Computed values

A neutral Ca vacancy in CaZnGe in P63/mmc (24-atom cell, from the pure elements) was studied in DFT-PBEsol, where its formation enthalpy equals 3.2 eV. Within DFT-HSE06, the neutral point defect V(Si) (site 1 of 3) in monoclinic ordered WGe0.5Si1.5 in #11 (24-atom supercell) is found to have a mean density of states in a window of roughly ±0.4 eV centred on E_F of 0.287 states/eV per atom.